Calculated properties

Q: What does PBEsol on r²SCAN+rVV10 geometries give for an orthorhombic (Pca2_1) Hf0.5Zr0.5O2(111) ferroelectric capacitor with Ru(0001) electrodes at zero bias (6 cation planes thick, ordered alloy, hcp Ru strained to fit the film, abrupt single-domain model, polarization counted from cubic fluorite, with 1/2 O removed and 1/2 F added for each outermost cation at its top interface) (remark: not checked against measurements)?
A: The ΦBn(P↑) − ΦBn(P↓), averaged over both interfaces is 0.01 eV and the energy difference between polarization states (up minus down) is -0.12 J m⁻².